DFT results

When the reaction MoO2Br2 → MoOBr2* + O* on pristine cubic TaN(100), distorted (at a gas pressure of 10 Pa, in a 1.54 nm² simulation cell) is calculated with transition-state theory on r²SCAN+rVV10 (remark: this method missed its lab check on sticking probabilities; a higher saddle may lie on the way; a structure isn't fully relaxed; its electronic state is in doubt; other bonds change too; the ideal slab's distortion is peculiar to this cell; the product can fall back, so it assumes a further step that takes 1 s; the product is barely a minimum; the saddle may be that of another motion; with estimated vibrations), the base-10 logarithm of the per-site net rate in s⁻¹ at 150 °C, assuming no competing reactions is -14.0, the base-10 logarithm of the per-site net rate in s⁻¹ at 250 °C, assuming no competing reactions is -11.2, the base-10 logarithm of the per-site net rate in s⁻¹ at 350 °C, assuming no competing reactions is -9.3 and the base-10 logarithm of the per-site net rate in s⁻¹ at 450 °C, assuming no competing reactions is -7.9.
When the reaction [C4H9S]* + ZrCp(NMe2)3 → NMe2* + [C4H9S]Zr(C5H5)(NMe2)2 (ZrCp(NMe2)3 = (cyclopentadienyl)tris(dimethylamido)zirconium) at a full inhibitor layer of butanethiol (bound by BuSH → C4H9S* + ½ H2; 5.6 per nm²) on clean TiN(100) (at a gas pressure of 10 Pa, in a 1.78 nm² simulation cell) is calculated with transition-state theory on optB88-vdW//r²SCAN+rVV10 (remark: not checked against measurements; a structure isn't fully relaxed; from a constrained structure, not a true saddle; the final products' energy is unknown; the reference layer relaxed to a lower form; with estimated vibrations), the base-10 logarithm of the per-site net rate in s⁻¹ at 150 °C, assuming no competing reactions is -91.6, the base-10 logarithm of the per-site net rate in s⁻¹ at 250 °C, assuming no competing reactions is -75.5 and the base-10 logarithm of the per-site net rate in s⁻¹ at 350 °C, assuming no competing reactions is -64.5.